DFT results

## SnAg<sub>2</sub>LaSi in I4mm, #107
r²SCAN results
real part ε<sub>1</sub> of the complex permittivity for 633 nm light: 4.5
ε″(633 nm): 16

## ZrRhIn in Pnma
r²SCAN results
L* value: 78
CIELAB a*: 0.00
yellowness (b*): 2
C* (CIELAB color): 2